Task: estimate the DD-PBE0 on HSE06 geometries result for a C-for-O substitution paired with a Hf-for-Zr substitution in monoclinic ZrO2 (charge +3, spin 1/2, on the O site with 3 Zr at a mean 2.09 Å, about C1 symmetry, nucleus: Zr with 6 O at 2.06 to 2.21 Å and 1 C at 2.33 Å, 2.33 Å from the atom with the most spin).
Answer: CQ(⁹¹Zr) 38.3 MHz and atomic spin population (Voronoi partitioning) 0.113 electrons